First-principles data

Within r2SCANh, Na2PdH3 (Immm) is found to have a V/N of 12.2 Å3/atom. Within r²SCAN, ZrAs2O6 (No. 148) is found to have a V/N of 16.7 Å3/atom.